DFT results

Task: estimate the r2SCAN meta-GGA result for Ba5NiO2 in P21/m.
Answer: volumetric mass density 3.76 g/cm³, ΔE vs. competing phases 31 meV/atom, cohesive energy per atom 3.93 eV atom⁻¹ and N(E_F) 0.33 per eV per atom

Q: What does r2SCAN meta-GGA give for TaO2 in P21/c (spin-unpolarized)?
A: The volumetric mass density is 10.11 g/cm³ and the cohesive energy per atom is 7.40 eV atom⁻¹.
Measurements on TaO2 (phase not stated) find a density of 10 g/cm³ (tetragonal).